{"formula": "Ti2Mo2Ru", "sg": "I4/mmm", "case": "(110) surface, 8.7 Å film", "xc": "r2SCAN+D3(BJ)-ATM", "surface formation energy [J/m²]": 2.9}
{"formula": "Pt5Ni4", "sg": "C2/m", "case": "(001) surface, 7.6 Å film", "xc": "vdW-DF", "remark": "doubtful: it includes the strain energy of another functional's geometry", "surface formation energy [J/m²]": 2.1}
{"formula": "RuNi4", "sg": "I4/m, No. 87", "case": "(110) slab, 7.9 Å thin film", "xc": "r2SCAN+rVV10", "surface formation energy [J/m²]": 3.1}
{"formula": "MoNi2", "sg": "Cmcm, No. 63", "case": "(001) slab, 8.3 Å thin film", "xc": "r2SCAN", "surface formation energy [J/m²]": 2.4}
{"formula": "Ni3Fe", "sg": "P4/mmm", "case": "(110) surface, 7.0 Å film", "xc": "BEEF-vdW", "remark": "doubtful: it includes the strain energy of another functional's geometry", "surface formation energy [J/m²]": 2.2}
{"formula": "Y4N2Te3", "sg": "C2/m, No. 12", "case": "(010) slab, 4.0 Å thin film", "xc": "PBEsol", "surface formation energy [J/m²]": 0.7}
{"formula": "Mg3SSe2", "sg": "Cc", "case": "(010) surface, 12.4 Å film", "xc": "PBEsol", "surface formation energy [J/m²]": 0.6}
{"formula": "CaPtH4", "sg": "Immm, No. 71", "case": "(100) slab, 9.6 Å thin film", "xc": "HSE06", "surface formation energy [J/m²]": 0.6}
{"formula": "Ba5AgZn4", "sg": "P4/mmm, No. 123", "case": "(101) slab, 11.8 Å thin film", "xc": "BEEF-vdW", "remark": "doubtful: it includes the strain energy of another functional's geometry", "surface formation energy [J/m²]": 0.6}
{"formula": "Ti2Co2Cu", "sg": "P4/mbm, No. 127", "case": "(100) slab, 13.3 Å thin film", "xc": "r2SCAN+rVV10", "surface formation energy [J/m²]": 2.6}
{"formula": "InAl4P2As3", "sg": "Cm, No. 8", "case": "(010) slab, 8.0 Å thin film", "xc": "HISS", "remark": "doubtful: it includes the strain energy of another functional's geometry", "surface formation energy [J/m²]": 0.9}
{"formula": "Cu2HfSe2Te", "sg": "C2/m, No. 12", "case": "(110) slab, 7.7 Å thin film", "xc": "PBEsol", "surface formation energy [J/m²]": 0.6}
{"formula": "Mg4Pd3Au", "sg": "R-3m, No. 166", "case": "(11-20) slab, 6.7 Å thin film", "xc": "PET-OMAD-S (machine-learned potential)", "surface formation energy [J/m²]": 1.1}
{"formula": "Pd6AuSb2", "sg": "C2/m, No. 12", "case": "(010) slab, 6.2 Å thin film", "xc": "PBEsol", "surface formation energy [J/m²]": 1.3}
{"formula": "Ca5PdAg4", "sg": "P4/mmm, No. 123", "case": "(101) slab, 10.6 Å thin film", "xc": "PBEsol", "surface formation energy [J/m²]": 0.8}
{"formula": "YScSe2", "sg": "P-3m1, No. 164", "case": "(11-20) slab, 9.5 Å thin film", "xc": "r2SCAN+SOC", "surface formation energy [J/m²]": 1.0}
{"formula": "Cu2InAlTe4", "sg": "I-42m, No. 121", "case": "(100) slab, 6.1 Å thin film", "xc": "WC", "remark": "doubtful: it includes the strain energy of another functional's geometry", "surface formation energy [J/m²]": 0.6}
{"formula": "Ta2Rh2In", "sg": "I4/mmm, No. 139", "case": "(101) slab, 9.3 Å thin film", "xc": "PBEsol", "surface formation energy [J/m²]": 2.5}
{"formula": "BaSrSeTe", "sg": "R3m, No. 160", "case": "(11-20) slab, 11.6 Å thin film", "xc": "PBEsol", "surface formation energy [J/m²]": 0.6}
{"formula": "BaIrRhB2", "sg": "I-4m2, No. 119", "case": "(100) slab, 3.9 Å thin film", "xc": "r2SCAN", "surface formation energy [J/m²]": 1.5}
{"formula": "NiAg8", "sg": "I4/mmm, No. 139", "case": "(110) slab, 18.0 Å thin film", "xc": "PET-OMat-S (machine-learned potential)", "surface formation energy [J/m²]": 0.8}
{"formula": "CaAlSiH", "sg": "P3m1, No. 156", "case": "(11-20) slab, 6.2 Å thin film", "xc": "AM05", "surface formation energy [J/m²]": 1.1}
{"formula": "3R-ScAgO2", "case": "(11-20) slab, 6.4 Å thin film", "xc": "r2SCAN+D3(BJ)", "surface formation energy [J/m²]": 1.3}
{"formula": "CsK2Cl3", "sg": "Immm, No. 71", "case": "(010) slab, 13.1 Å thin film", "xc": "r2SCAN+SOC", "remark": "doubtful: it includes the strain energy of another functional's geometry", "surface formation energy [J/m²]": 0.1}